Simulation summary

Li replacing Cd (Li$_\text{Cd}$) in ordered Cd$_{0.5}$Zn$_{0.5}$S (No. 33) was studied in r²SCAN with HSE06 band edges, where its unpaired electrons (charge +1) equals 0.00, its unpaired electrons (charge 0) equals 1 and its unpaired electrons (charge -1) equals 0.00.
Within r²SCAN, a (010) slab of silicon(IV) oxide (No. 12) (terminated by O over 2 Si) is found to have an outer atoms move out from slab middle (O) of -0.26 Å.
A neutral Si vacancy in Y5Si2Bi (I4/mcm) (Si-rich) was studied in r²SCAN, where its formation energy equals 2.84 eV.
Within r²SCAN with HSE06 band edges, Zn on the Ag site (Zn$_\text{Ag}$) in silver zinc phosphate (No. 14) (remark: further charges may be stable) is found to have a unpaired electrons (charge +1) of 0.00 and a unpaired electrons (charge 0) of 1.
Within r²SCAN, the (110) surface of V2B3 (Cmcm) (ending in V over V and B) is found to have a surface energy of 4.04 J/m².
The (110) surface of V3Sn (Pm-3n) (ending in 2 Sn over 2 V) was studied in r²SCAN, where its work function equals 4.67 eV.
As on the In site (As$_\text{In}$) in CuPt-ordered InAs$_{0.5}$P$_{0.5}$ (site 3a: 0 0 0) was studied in r²SCAN+rVV10 with HSE06 band edges (remark: further charges may be stable), where its emission width at 300 K (hole capture at charge +1) equals 0.24 eV.
The Ge vacancy (V$_\text{Ge}$) in Al$_{4}$GeO$_{8}$ (No. 12) was studied in r²SCAN with HSE06 band edges (remark: further charges may be stable), where its transition level above valence band (-3/-4) equals 4.46 eV and its transition level below conduction band (-3/-4) equals 1.48 eV.